First-principles data

Task: estimate the PBEsol ΔSCF on r2SCAN geometries result for indium at a substitutional site adjacent to bismuth at a substitutional site in diamond-cubic germanium (Fd$\bar{3}$m, cubic) (at the measured lattice, charge 0, atom: Ge with 3 Ge at 2.42 to 2.43 Å and 1 In at 2.53 Å, 2.5 Å from the defect) (remark: such values missed their lab check; one k-point can split like atoms by about 0.3 eV).
Answer: Ge 2p core-level shift relative to the perfect crystal -0.32 eV

Task: estimate the r2SCAN ΔSCF on HSE06 geometries result for a Ge atom (bonded to 4 Si at 2.39 to 2.40 Å; 3.8 Å from the defect's centre; 6.2 Å into the Si0.75Ge0.25 from the other interface) at a Ge vacancy (charge 0; 7.6 Å into the Si0.75Ge0.25 from the interface) in a stack of coherent epitaxial Si$_{0.75}$Ge$_{0.25}$ film on Si(001) (remark: atoms' shifts narrowly missed their lab check; one small model of the interface).
Answer: Ge 2p BE shift (reference: mean line position inside defect-free Si$_{0.75}$Ge$_{0.25}$) -0.11 eV

Q: What does HSE06 ΔSCF on r2SCAN geometries give for hydrogen in an interstitial position adjacent to the oxygen vacancy in rutile germanium dioxide (P4$_{2}$/mnm, tetragonal) (charge +1, atom: Ge with 5 O at 1.79 to 1.86 Å, 2.1 Å from the defect) (remark: such values missed their lab check; the H fills the vacancy)?
A: The Ge 2p core-level shift relative to the perfect crystal is 0.56 eV.

Q: What does HSE06 ΔSCF give for a Ge atom (bonded to 3 Si at 2.38 to 2.48 Å; 0.0 Å from the defect's centre; 0.4 Å into the Si0.75Ge0.25 from the interface) at a Ge dangling bond (backed by three Si) (charge -1; 0.4 Å into the Si0.75Ge0.25 from the interface) in a stack of SiO2 on relaxed Si0.75Ge0.25(001) (remark: atoms' shifts narrowly missed their lab check; one small model of the interface; the alloy is an ordered stand-in)?
A: The Ge 2p BE shift (reference: mean line position inside defect-free Si$_{0.75}$Ge$_{0.25}$) is -1.32 eV.

Task: estimate the r2SCAN ΔSCF result for Ga on Al's site next to Ge on Al's site in alpha-Al2O3 (R-3c) (charge -1, atom: Ge with 6 O at 2.07 to 2.30 Å, part of the defect) (remark: such values missed their lab check).
Answer: Ge 2p core-level binding energy shift relative to substitutional Ge on the Al site in charge state +1 -3.10 eV, Ge 2p BE shift due to initial-state effects, relative to the Ge-on-Al defect at q = +1 -3.00 eV and final-state contribution to the Ge 2p core-level shift relative to Ge on the Al site in charge state +1 -0.10 eV

Task: estimate the r2SCAN ΔSCF result for titanium incorporated on the zirconium sublattice adjacent to germanium incorporated on the zirconium sublattice in monoclinic zirconia (charge 0, atom: Ge with 6 O at 1.87 to 2.26 Å, part of the defect) (remark: such values missed their lab check).
Answer: Ge 2p core-level binding energy shift relative to substitutional Ge on the Zr site in charge state 0 -0.07 eV, Ge 2p BE shift due to initial-state effects, relative to the Ge-on-Zr defect at q = 0 -0.09 eV and final-state contribution to the Ge 2p core-level shift relative to Ge on the Zr site in charge state 0 0.02 eV

Q: What does HSE06 ΔSCF give for a Ge atom (bonded to 3 Si at 2.42 to 2.49 Å; 2.0 Å from the defect's centre; 0.8 Å into the Si0.5Ge0.5 from the interface) at a Si vacancy (charge -1; spin moment 1 μB; 2.1 Å into the Si0.5Ge0.5 from the interface) in a stack of coherent epitaxial Si$_{0.5}$Ge$_{0.5}$ film on Si(001) (remark: atoms' shifts narrowly missed their lab check; one small model of the interface; the mean of any spin-split line)?
A: The Ge 2p CLS vs. the same atom with the defect absent is -0.91 eV.

Task: estimate the r2SCAN ΔSCF on HSE06 geometries result for a Ge atom (bonded to 3 Ge at 2.55 to 2.64 Å; 0.0 Å from the defect's centre; 0.3 Å into the amorphous GeO2 from the interface) at a Ge dangling bond (backed by three Ge) (charge -1; 0.3 Å into the amorphous GeO2 from the interface) in a stack of GeO$_{2}$/Ge(001) (model 2) (remark: atoms' shifts narrowly missed their lab check; one small model of the interface; includes this model's interface dipole).
Answer: Ge 2p binding energy shift with respect to the average in the interior of defect-free germanium -0.77 eV